Calculated properties

SrLuAuS3 in Cmcm by r2SCAN+D4 -> mean electronic relative permittivity 6.444, long-wavelength refractive index (mean over directions) 2.538
IrPt$_{2}$Sn in P4/mmm by PBEsol+SOC -> computed band gap 0.00 eV
K2Li2ThO4 in C2/m by DFT (r2SCAN) (remark: doubtful) -> hole mass (harmonic mean over directions) 4.985 m_e
RbBa2O6At in R-3 by DFT (PBEsol) -> bulk modulus 50 GPa